Simulation summary

| crystal | symmetry | case | functional | site-averaged absolute magnetic moment [Bohr magnetons] | highest absolute value of the atom-resolved magnetic moments mi [Bohr magnetons] |
|---|---|---|---|---|---|
| cobalt metal (Co) | P63/mmc | randomly distributed H interstitials, concentration of 6.2 per 100 lattice sites, magnetic moments initialized parallel | GGA-PBEsol | 1.45 | 1.64 |